In<sub>3</sub>Pd<sub>2</sub>Ir (space group Cmmm) was studied in DFT (r2SCAN), where its NN Ir–In separation equals 2.80 Å and its NN Pd–In separation equals 2.80 Å.

Ag<sub>2</sub>Mg<sub>5</sub>La<sub>3</sub> (space group P4/mbm) was studied in DFT (r2SCAN), where its NN Mg–Ag separation equals 2.86 Å, its NN La–Ag separation equals 3.17 Å and its NN La–Mg separation equals 3.39 Å.